## TaNbAsP in Pc, titanium at the tantalum position (Ti_Ta) (site 1 of 2), 1 in 8
SG4 results
remark: doubtful: it includes the strain energy of another functional's geometry
ΔE_sub: -0.5 eV

## SrLa2SnO6 in R3, cerium at the lanthanum position (Ce_La) (site 2 of 2), 1 in 8
DFT (PBEsol) results
ΔE_sub: 0.7 eV

## Sr2Au3Ga4Sb in C222, zinc at the gallium position (Zn_Ga) (site 1 of 3), 1 in 12
HSE06 hybrid DFT results
remark: doubtful: it includes the strain energy of another functional's geometry
ΔE_sub: 0.3 eV

## In3AlSb4 in I-42m, gallium at the indium position (Ga_In) (site 2 of 2), 1 in 12
N12 results
remark: doubtful: it includes the strain energy of another functional's geometry
ΔE_sub: -0.1 eV

## LiBa2ReN4 in P2_1/m, tungsten at the rhenium position (W_Re), 1 in 4
HSE06 hybrid DFT results
remark: doubtful: two programs disagree under PBEsol
ΔE_sub: 1.0 eV

## BaTiO3 in C2221, Y substituting for Ba (site 1 of 2), 1 in 6
SOGGA results
remark: doubtful: it includes the strain energy of another functional's geometry
ΔE_sub: 0.1 eV

## CdHg3Se4 in Pmn21, P substituting for Se (site 1 of 3), 1 in 16
r2SCAN meta-GGA results
ΔE_sub: 1.6 eV

## hcp yttrium, scandium at a substitutional site (Sc_Y), 1 in 36
PET-OMAD-S (machine-learned potential) results
ΔE_sub: 0.1 eV

## V5MoSi2 in P-4m2, titanium at the vanadium position (Ti_V) (site 1 of 2), 1 in 20
r2SCAN meta-GGA results
ΔE_sub: 0.3 eV

## C15 ZrCo2, hafnium at the zirconium position (Hf_Zr), 1 in 8
DFT (PBEsol) results
ΔE_sub: -0.1 eV

## Zr4CN3 in P-1, P substituting for C, 1 in 4
HSE06 hybrid DFT results
remark: doubtful: it includes the strain energy of another functional's geometry
ΔE_sub: 1.3 eV

## Mg3Pt12Ge in P4/mmm, copper at the magnesium position (Cu_Mg) (site 1 of 2), 1 in 6
SevenNet-0 (machine-learned potential) results
ΔE_sub: 2.0 eV

## MgCuSi in P31m, tin at the silicon position (Sn_Si) (next to 6 Cu and 3 Mg), 1 in 9
DFT (PBEsol) results
ΔE_sub: 0.2 eV

## In5P2AsSb2 in F222, iron at the indium position (Fe_In) (next to 4 Sb), 1 in 15
DFT (PBEsol) results
ΔE_sub: 1.5 eV

## Rh3GeBi2 in Cm, Cd substituting for Bi, 1 in 12
r2SCAN meta-GGA results
ΔE_sub: 0.4 eV

## stannite Cu2ZnSiTe4 in I-42m, Nb substituting for Si, 1 in 4
HSE06 hybrid DFT results
ΔE_sub: 0.4 eV